AlCo4Ge [P-6m2, hexagonal] | DFT-LDA | magnetic moment: 0.0 μB/atom